{"compound": "Mn2FeCl6", "space_group": "P42/mnm", "method": "r2SCAN+U+rVV10", "largest atom-resolved magnetic moment [Bohr magnetons]": 4.47, "net magnetization [T]": 0.00, "energy gain of the FM state over the most stable alternative spin configuration [meV per magnetic atom]": -36}
{"compound": "CoRbO2", "space_group": "Cmcm, #63", "method": "r2SCAN+rVV10", "largest atom-resolved magnetic moment [Bohr magnetons]": 1.57, "net magnetization [T]": 0.00, "energy gain of the FM state over the most stable alternative spin configuration [meV per magnetic atom]": -114.7}